Calculated properties

Task: estimate the DFT-PBEsol result for CaAl₂HfO₆ in Imm2 (+2.4% strain applied along the [100] axis).
Answer: unit-cell edge length a 5.334 Å, b 7.358 Å, unit-cell parameter c 5.108 Å, density 6.104 g cm⁻³, average nearest-neighbor distance 1.938 Å and shortest Hf nearest-neighbour distance 2.043 Å

Q: What does rev-vdW-DF2 give for SnGeSeTe in Pmn2₁ (-1.5% biaxial strain parallel to (010))?
A: The unit-cell edge length a is 4.139 Å, the b is 11.92 Å, the unit-cell parameter c is 4.404 Å, the density is 6.080 g cm⁻³, the average nearest-neighbor distance is 2.764 Å and the shortest Sn nearest-neighbour distance is 2.759 Å.

Task: estimate the DFT-PBEsol result for Al₃GaAs₄ in P4̄3m (-0.75% biaxial strain parallel to (111)).
Answer: unit-cell edge length a 5.656 Å, density 4.133 g cm⁻³, average nearest-neighbor distance 2.447 Å, shortest Ga nearest-neighbour distance 2.448 Å, longest Ga–X distance (X = first-shell neighbor) 2.458 Å and strain perpendicular to the (111) plane 0.400 %

Q: What does DFT-PBEsol give for Hf₄Co₇Ge₆ in Im3̄m (under 5 GPa pressure)?
A: The unit-cell edge length a is 7.677 Å, the density is 11.47 g cm⁻³, the average nearest-neighbor distance is 2.461 Å, the shortest Co nearest-neighbour distance is 2.379 Å, the longest Co–X distance (X = first-shell neighbor) is 2.432 Å and the relative change in volume ΔV/V0 is -2.411 %.

Task: estimate the DFT-PBE result for In₂PAs in Cm.
Answer: unit-cell edge length a 14.24 Å, b 4.292 Å, unit-cell parameter c 7.440 Å, density 4.978 g cm⁻³, average nearest-neighbor distance 2.607 Å and angle β between the conventional lattice vectors a and c 100.0 °

Task: estimate the DFT-r2SCAN result for VW3 in Cmmm (+0.8% biaxial strain in the (010) plane).
Answer: unit-cell edge length a 3.152 Å, b 4.429 Å, unit-cell parameter c 8.820 Å, density 16.25 g cm⁻³, average nearest-neighbor distance 2.679 Å and shortest W nearest-neighbour distance 2.666 Å

Task: estimate the DFT-PBEsol result for BaCrSb₂ in I4/mmm (under 4.5 GPa pressure).
Answer: unit-cell edge length a 4.209 Å, unit-cell parameter c 23.89 Å, density 6.795 g cm⁻³, average nearest-neighbor distance 2.916 Å, shortest Ba nearest-neighbour distance 3.378 Å and longest Ba–X distance (X = first-shell neighbor) 4.209 Å

Task: estimate the DFT (LDA) result for an ultrathin sheet of indium(III) telluride (In₂Te₃).
Answer: unit-cell edge length a 4.143 Å, average nearest-neighbor distance 2.885 Å, height difference Δz between the highest and lowest atoms 6.945 Å, shortest Te nearest-neighbour distance 2.835 Å and longest Te–X distance (X = first-shell neighbor) 3.087 Å

Q: What does DFT-PBEsol give for CoZnAsBr in R3m (+2.4% biaxial strain parallel to (0001))?
A: The unit-cell edge length a is 3.582 Å, the unit-cell parameter c is 21.76 Å, the density is 5.751 g cm⁻³, the average nearest-neighbor distance is 2.321 Å, the shortest Br nearest-neighbour distance is 2.382 Å and the longest Br–X distance (X = first-shell neighbor) is 2.603 Å.

Task: estimate the DFT-r2SCAN result for TiWCN in R3m.
Answer: unit-cell edge length a 3.040 Å, unit-cell parameter c 15.06 Å, density 10.65 g cm⁻³ and average nearest-neighbor distance 2.127 Å

Q: What does DFT-PBE give for MnCoP in P6̄2m?
A: The unit-cell edge length a is 5.845 Å, the unit-cell parameter c is 3.440 Å, the density is 7.089 g cm⁻³, the average nearest-neighbor distance is 2.275 Å, the shortest Mn nearest-neighbour distance is 2.380 Å and the longest Mn–X distance (X = first-shell neighbor) is 2.702 Å.

Task: estimate the DFT-PBE result for CO2 in P6222 (at 6 GPa).
Answer: unit-cell edge length a 4.246 Å, unit-cell parameter c 4.635 Å, density 3.030 g cm⁻³, average nearest-neighbor distance 1.388 Å and ⟨dNN⟩ (C site, 4-fold coordination) 1.388 Å
Experiment gives CO2 (solid, Pa-3) at ambient pressure a density of 1.627 g/cm³ (143 K).

Q: What does DFT-r2SCAN give for NaCl-type barium sulfide (under 0.5 GPa pressure)?
A: The unit-cell edge length a is 6.399 Å, the density is 4.295 g cm⁻³, the average nearest-neighbor distance is 3.199 Å, the shortest S nearest-neighbour distance is 3.199 Å, the longest S–X distance (X = first-shell neighbor) is 3.199 Å and the relative change in volume ΔV/V0 is -1.067 %.
Experiment gives BaS (cubic, Fm-3m) at ambient pressure a density of 4.25 g/cm³ (298 K). Experiment gives BaS (rock salt, Fm-3m) at ambient pressure a = 6.39 Å.

Task: estimate the PBE+U result for Zn₄V₂O₉ in P3̄c1.
Answer: unit-cell edge length a 5.145 Å and unit-cell parameter c 13.86 Å

Task: estimate the DFT-PBEsol result for Bi₂InGaO₆ in P6̄m2 (under 3 GPa pressure).
Answer: unit-cell edge length a 3.650 Å, unit-cell parameter c 12.20 Å, density 8.241 g cm⁻³, average nearest-neighbor distance 2.079 Å, shortest In nearest-neighbour distance 2.106 Å and longest In–X distance (X = first-shell neighbor) 2.107 Å

Task: estimate the DFT-PBEsol result for IrAg2CuAl2 in P-4m2 (at 8 GPa).
Answer: unit-cell edge length a 4.276 Å, unit-cell parameter c 5.399 Å, density 8.837 g cm⁻³, average nearest-neighbor distance 2.445 Å, shortest Ag nearest-neighbour distance 2.429 Å and longest Ag–X distance (X = first-shell neighbor) 2.765 Å

Q: What does DFT (LDA) give for CuSbBr4 in P2/m (at 1 GPa)?
A: The unit-cell edge length a is 6.106 Å, the b is 3.826 Å, the unit-cell parameter c is 6.569 Å, the density is 5.470 g cm⁻³, the average nearest-neighbor distance is 2.593 Å and the shortest Cu nearest-neighbour distance is 2.524 Å.

Q: What does DFT-PBE give for Pt₂NiGe₂ in Amm2 (+0.5% strain applied along the [100] axis)?
A: The unit-cell edge length a is 7.539 Å, the b is 3.457 Å, the unit-cell parameter c is 11.94 Å, the density is 12.68 g cm⁻³, the average nearest-neighbor distance is 2.503 Å and the shortest Ge nearest-neighbour distance is 2.457 Å.

Task: estimate the DFT-PBEsol result for CoFe in Amm2 (+2.4% biaxial strain parallel to (100)).
Answer: unit-cell edge length a 3.888 Å, b 2.852 Å, unit-cell parameter c 12.13 Å, density 8.502 g cm⁻³, average nearest-neighbor distance 2.411 Å and shortest Co nearest-neighbour distance 2.411 Å
As measured, unstrained CoFe (phase not stated) has a density of 8031 kg/m³, or 8.031 g/cm³.

Q: What does PBE+D3(BJ) give for Bi2Sb2STe5 in Pm (+4.5% uniaxial strain along [100])?
A: The unit-cell edge length a is 7.720 Å, the b is 4.221 Å, the unit-cell parameter c is 10.11 Å, the density is 6.987 g cm⁻³, the average nearest-neighbor distance is 2.957 Å and the shortest Bi nearest-neighbour distance is 2.776 Å.

Task: estimate the DFT-r2SCAN result for SiGe in I2₁2₁2₁.
Answer: unit-cell edge length a 5.548 Å, b 5.548 Å, unit-cell parameter c 11.10 Å, density 3.918 g cm⁻³ and average nearest-neighbor distance 2.382 Å

Q: What does DFT-PBE give for KGdIr₂S₆ in P4/mmm (under 2 GPa pressure)?
A: The unit-cell edge length a is 4.574 Å, the unit-cell parameter c is 9.591 Å, the density is 6.399 g cm⁻³, the average nearest-neighbor distance is 2.499 Å, the shortest Gd nearest-neighbour distance is 2.954 Å and the longest Gd–X distance (X = first-shell neighbor) is 3.234 Å.

Q: What does rev-vdW-DF2 give for WMo₃S₃Te₅ in Pm (under 4 GPa pressure)?
A: The unit-cell edge length a is 5.745 Å, the b is 3.343 Å, the unit-cell parameter c is 13.28 Å, the density is 7.855 g cm⁻³, the average nearest-neighbor distance is 2.528 Å and the shortest Te nearest-neighbour distance is 2.701 Å.

Task: estimate the DFT-PBE result for ErFe₂Al₁₀ in Cmcm.
Answer: unit-cell edge length a 8.922 Å, b 10.11 Å and unit-cell parameter c 8.957 Å

Q: What does DFT-PBEsol give for BaAg₂Pb in R3̄m (-3% strain applied along the [0001] axis)?
A: The unit-cell edge length a is 4.941 Å, the unit-cell parameter c is 16.01 Å, the density is 8.247 g cm⁻³, the average nearest-neighbor distance is 3.007 Å, the shortest Ba nearest-neighbour distance is 3.276 Å and the longest Ba–X distance (X = first-shell neighbor) is 3.906 Å.

Task: estimate the DFT-PBEsol result for AlInO₃ in R3c (-0.8% biaxial strain parallel to (0001)).
Answer: unit-cell edge length a 5.109 Å, unit-cell parameter c 13.42 Å, density 6.234 g cm⁻³, average nearest-neighbor distance 1.927 Å, shortest In nearest-neighbour distance 2.096 Å and longest In–X distance (X = first-shell neighbor) 2.278 Å

Q: What does DFT-PBEsol give for rhombohedral antimony?
A: The unit-cell edge length a is 4.327 Å, the unit-cell parameter c is 11.04 Å, the density is 6.779 g cm⁻³, the average nearest-neighbor distance is 2.932 Å, the shortest Sb nearest-neighbour distance is 2.932 Å and the longest Sb–X distance (X = first-shell neighbor) is 3.292 Å.
In the lab, it shows a = 4.307, c = 11.273 Å (A7, 299 K) and a density of 6.62 g/cm³ (as-cast).

Q: What does DFT-PBEsol give for Pb₅S₂Se₂Te in I4̄m2 (remark: doubtful: the cell's symmetry or starting geometry may have kept it from a lower structure)?
A: The unit-cell edge length a is 4.857 Å, the unit-cell parameter c is 32.69 Å, the density is 5.967 g cm⁻³, the average nearest-neighbor distance is 2.900 Å, the shortest Te nearest-neighbour distance is 3.115 Å and the longest Te–X distance (X = first-shell neighbor) is 3.115 Å.

Q: What does DFT-r2SCAN give for Ta2O5 in Cmmm?
A: The unit-cell edge length a is 3.845 Å, the b is 13.06 Å, the unit-cell parameter c is 3.865 Å, the density is 7.564 g cm⁻³ and the average nearest-neighbor distance is 1.936 Å.
As measured, Ta2O5 (α, tetragonal) has a density of 8.53 g/cm³ (X-ray).

Task: estimate the DFT-r2SCAN result for Hf₂ZrTiO₈ in Cm (under 8 GPa pressure).
Answer: unit-cell edge length a 10.81 Å, b 3.915 Å, unit-cell parameter c 7.807 Å, density 6.712 g cm⁻³, average nearest-neighbor distance 1.983 Å and shortest O nearest-neighbour distance 1.917 Å

Task: estimate the DFT-PBEsol result for Sc₄HfZrO₁₀ in Amm2 (-1% biaxial strain parallel to (001)).
Answer: unit-cell edge length a 10.36 Å, b 3.881 Å, unit-cell parameter c 10.48 Å, density 4.804 g cm⁻³, average nearest-neighbor distance 2.031 Å and shortest Sc nearest-neighbour distance 2.014 Å

Q: What does DFT-PBE give for wurtzite AlN in P63mc (+0.8% uniaxial strain along [0001])?
A: The unit-cell edge length a is 3.131 Å, the unit-cell parameter c is 5.068 Å, the density is 3.163 g cm⁻³, the average nearest-neighbor distance is 1.908 Å, the shortest N nearest-neighbour distance is 1.908 Å and the longest N–X distance (X = first-shell neighbor) is 1.925 Å.
Experiment gives unstrained AlN (P63mc) a = 3.11, c = 4.98 Å (bulk). Experiment gives unstrained AlN (hexagonal, P63mc) a density of 3.26 g/cm³ (theoretical).